Crystal & Space group & System & Theory & Remark & Mean density of states in a window of roughly ±0.4 eV centred on EF [states/eV per atom] \\
\hline
RuCo5Al6 & P4/mmm & Ir substituting for Co (site 1 of 3), 1 in 10 & LAK & - & 0.254 \\
Mo4GaSe8 & F-43m & - & DFT-LDA & doubtful & 0.387 \\
LiPtAl2 & No. 225 & neutral Al on the Li site (AlLi), 32 atoms/cell & revTPSS & - & 0.207 \\
HfTiSi2 & No. 11 & Al replacing Si (AlSi) (next to 4 Hf, 2 Si and 3 Ti), doped with 12.5% aluminum & DFT-LDA & - & 0.409 \\